First-principles data

When SrMnTi(PO4)3 (Cc) is calculated with r2SCAN+U, the hull distance is 21 meV atom⁻¹ and the D_calc is 3.36 g/cc.
We ran r2SCAN on FeRh2Ir (Cmmm) and found that its avg. Bader charge (Fe) is 0.74 e, its avg. Bader charge (Rh) is -0.21 e and its avg. Bader charge (Ir) is -0.32 e.
We ran r2SCAN on PrRh2B2C (I4/mmm) and found that its main component V_zz of the EFG tensor at Rh is 12.5 ×10²¹ V/m², its asymmetry parameter η of the Rh EFG tensor is 0.00, its main component V_zz of the EFG tensor at B is -1.49 ×10²¹ V/m², its asymmetry parameter η of the B EFG tensor is 0.00, its magnitude of the B quadrupole coupling constant is 1.46 MHz and its position of the highest-frequency peak in the boron NQR spectrum is 0.731 MHz.
When V6CrNi (Cmmm) is calculated with r2SCAN, the V–Cr nearest-neighbor distance is 2.46 Å, the closest V–V contact distance is 2.50 Å and the V–Ni nearest-neighbor distance is 2.55 Å.
We ran r2SCAN on TaVCrRu (F-43m) and found that its avg. Bader charge (Ta) is 0.82 e, its avg. Bader charge (V) is 0.93 e, its avg. Bader charge (Cr) is -0.13 e and its avg. Bader charge (Ru) is -1.62 e.
We ran r2SCAN on Mg2VRh3 (Cmmm) and found that its reflectance at 450 nm is 63 %, its reflectance at 550 nm is 57 %, its reflectance at 633 nm is 57 % and its reflectance at 650 nm is 57 %.
We ran r2SCAN on TiNi4Al5 (P4/mmm) and found that its volume is 13 Å3/atom.
When Sr5Au3 (I4/mcm) is calculated with r2SCAN, the volume is 33 Å3/atom.
We ran r2SCAN on Ni2PtCu (I-4m2) and found that its spontaneous magnetization is 0.44 T and its degree of spin polarisation at the Fermi energy is -59 %.
When DyBr3 (C2/m) is calculated with r2SCAN+rVV10, the Dy–Br nearest-neighbor distance is 2.79 Å.
We ran r2SCAN on HfSi2 (Fddd) and found that its interband contribution to ε_2 at 3 eV is 19 and its interband contribution to ε_2 at 5 eV is 15.
We ran HSE06 on K2ZrSe2S (C2/c) and found that its theoretical E_g is 2.4 eV.